Calculated properties

Formula & Symmetry & Functional & Remark & Enthalpy of mixing ΔH$_{mix}$ from the Pnma end members PtSi and PtGe [meV/atom] \\
\hline
ordered PtSi$_{0.25}$Ge$_{0.75}$ & #6 & r2SCAN+SOC & doubtful: it includes the strain energy of another functional's geometry & 3.476 \\